We ran detailed balance with unit sticking on r2SCAN+rVV10//rev-vdW-DF2 on CH3CH2CH3 on the Ru/Si-terminated CsCl-type RuSi(110) surface (remark: the same calculation in rev-vdW-DF2 missed its lab check on binding energies) and found that its desorption rate constant at 200 °C, log10(k/s⁻¹) is 11.0, its desorption rate constant at 300 °C, log10(k/s⁻¹) is 11.7 and its desorption rate constant at 400 °C, log10(k/s⁻¹) is 12.1.
When CH3C(CH2)CH3/Ru(10-11) is calculated with detailed balance with unit sticking on r2SCAN+rVV10//rev-vdW-DF2 (remark: the same calculation in rev-vdW-DF2 missed its lab check on binding energies), the desorption rate constant at 200 °C, log10(k/s⁻¹) is -2.7, the desorption rate constant at 300 °C, log10(k/s⁻¹) is 0.8 and the desorption rate constant at 400 °C, log10(k/s⁻¹) is 3.2.
We ran detailed balance with unit sticking on rev-vdW-DF2 on SiI3N(C(CH3)(NCH3))(CH3) adsorbed on Si-terminated MnP-type RhSi(011) (axes b < a < c) (remark: this method missed its lab check on binding energies; a lower, chelated state may have been missed) and found that its desorption rate constant at 200 °C, log10(k/s⁻¹) is 5.0, its desorption rate constant at 300 °C, log10(k/s⁻¹) is 7.7 and its desorption rate constant at 400 °C, log10(k/s⁻¹) is 9.5.
We ran detailed balance with unit sticking on optB88-vdW//rev-vdW-DF2 on (110)-oriented IrAl with Al(N(CH3)2)2F adsorbed on its Al/Ir-terminated surface (remark: the same calculation in rev-vdW-DF2 missed its lab check on binding energies) and found that its desorption rate constant at 200 °C, log10(k/s⁻¹) is -12.7, its desorption rate constant at 300 °C, log10(k/s⁻¹) is -7.0 and its desorption rate constant at 400 °C, log10(k/s⁻¹) is -3.1.
We ran detailed balance with unit sticking on rev-vdW-DF2 on SiBr2Cl2 adsorbed on Si-terminated HfSi(210) (axes b < c < a) (remark: this method missed its lab check on binding energies) and found that its desorption rate constant at 200 °C, log10(k/s⁻¹) is 8.6, its desorption rate constant at 300 °C, log10(k/s⁻¹) is 9.9 and its desorption rate constant at 400 °C, log10(k/s⁻¹) is 10.8.
We ran detailed balance with unit sticking on r2SCAN+rVV10//rev-vdW-DF2 on CH3CN/Ni(111) (remark: the same calculation in rev-vdW-DF2 missed its lab check on binding energies) and found that its desorption rate constant at 200 °C, log10(k/s⁻¹) is -1.7, its desorption rate constant at 300 °C, log10(k/s⁻¹) is 1.5 and its desorption rate constant at 400 °C, log10(k/s⁻¹) is 3.7.
We ran detailed balance with unit sticking on optB88-vdW//rev-vdW-DF2 on HF(ads) on the mixed Mo–Si termination of tetragonal MoSi2(110) (remark: the same calculation in rev-vdW-DF2 missed its lab check on binding energies) and found that its desorption rate constant at 200 °C, log10(k/s⁻¹) is 10.9, its desorption rate constant at 300 °C, log10(k/s⁻¹) is 11.5 and its desorption rate constant at 400 °C, log10(k/s⁻¹) is 11.8.
When Al(CH3)F2/W(110) is calculated with detailed balance with unit sticking on optB88-vdW//rev-vdW-DF2 (remark: the same calculation in rev-vdW-DF2 missed its lab check on binding energies; some starts fell apart, so it may be short-lived), the desorption rate constant at 200 °C, log10(k/s⁻¹) is -2.0, the desorption rate constant at 300 °C, log10(k/s⁻¹) is 1.3 and the desorption rate constant at 400 °C, log10(k/s⁻¹) is 3.6.
We ran detailed balance with unit sticking on r2SCAN+rVV10//rev-vdW-DF2 on NHNH adsorbed on Ir(211) (remark: the same calculation in rev-vdW-DF2 missed its lab check on binding energies) and found that its desorption rate constant at 200 °C, log10(k/s⁻¹) is -17.0, its desorption rate constant at 300 °C, log10(k/s⁻¹) is -11.1 and its desorption rate constant at 400 °C, log10(k/s⁻¹) is -7.0.
When adsorbed CH3C(CH2)CH3 on Al-terminated RuAl(100) is calculated with detailed balance with unit sticking on r2SCAN+rVV10//rev-vdW-DF2 (remark: the same calculation in rev-vdW-DF2 missed its lab check on binding energies), the desorption rate constant at 200 °C, log10(k/s⁻¹) is 10.5, the desorption rate constant at 300 °C, log10(k/s⁻¹) is 11.6 and the desorption rate constant at 400 °C, log10(k/s⁻¹) is 12.4.
We ran detailed balance with unit sticking on rev-vdW-DF2 on adsorbed HI on Si-terminated NiSi2(111) (remark: this method missed its lab check on binding energies; some starts fell apart, so it may be short-lived) and found that its desorption rate constant at 200 °C, log10(k/s⁻¹) is 12.0, its desorption rate constant at 300 °C, log10(k/s⁻¹) is 12.4 and its desorption rate constant at 400 °C, log10(k/s⁻¹) is 12.6.
We ran detailed balance with unit sticking on optB88-vdW//rev-vdW-DF2 on RhCl3/Rh(211) (remark: the same calculation in rev-vdW-DF2 missed its lab check on binding energies; some starts fell apart, so it may be short-lived) and found that its desorption rate constant at 200 °C, log10(k/s⁻¹) is -46.1, its desorption rate constant at 300 °C, log10(k/s⁻¹) is -34.9 and its desorption rate constant at 400 °C, log10(k/s⁻¹) is -27.1.